Calculations on gaseous ZrCl4(NHMe2) with PBE0-D3(BJ) yield a min. d(Zr-Cl) (central atom–ligand) of 2.348 Å, a longest Zr-Cl bond length, centre to ligand of 2.360 Å, a distance from the central Zr to the ligand N atom of 2.447 Å, a q_IAO of the central Zr of 1.28 e and a Q_Bader of the central Zr of 2.42 e.
With ωB97X-D3(BJ), we obtain for gaseous ZrCl3(dmp)⁺ (doublet, cation of: trichloro(3-dimethylaminopropyl)zirconium) a shortest center-to-ligand Zr-Cl distance of 2.296 Å, a largest Zr–Cl separation between centre and ligand of 2.304 Å, a center-to-ligand Zr-C separation of 2.773 Å, an interatomic distance d(Zr-N) of 2.270 Å, a min ∠C-Zr-Cl of 77 deg and a maximum C–Zr–Cl valence angle of 163 deg.
With PBE0-D3(BJ), we obtain for gaseous ZrCl3(OAc) a min. d(Zr-Cl) (central atom–ligand) of 2.326 Å, a longest Zr-Cl bond length, centre to ligand of 2.340 Å, a min. d(Zr-O) (central atom–ligand) of 2.152 Å, a longest Zr-O bond length, centre to ligand of 2.202 Å, a q_IAO of the central Zr of 1.42 e and a Q_Bader of the central Zr of 2.48 e.
With ωB97X-D3(BJ), we obtain for gaseous ZrCl3(O2CH)⁻ (doublet, anion of: trichloro(formato)zirconium) a shortest center-to-ligand Zr-Cl distance of 2.422 Å, a largest Zr–Cl separation between centre and ligand of 2.456 Å, a shortest center-to-ligand Zr-O distance of 2.275 Å, a largest Zr–O separation between centre and ligand of 2.283 Å, a Cl-Zr-Cl bond angle (min.) of 106 deg and a largest chlorine–zirconium–chlorine bond angle of 114 deg.